Simulation summary

When intermetallic Ta5Nb4 in Fmmm, orthorhombic is calculated with DFT-HSE06, the ΔHf is 0.0 eV per atom.

We ran DFT-HSE06 on Sc4SbTeS3 in Cm and found that its ΔHf is -1.7 eV per atom.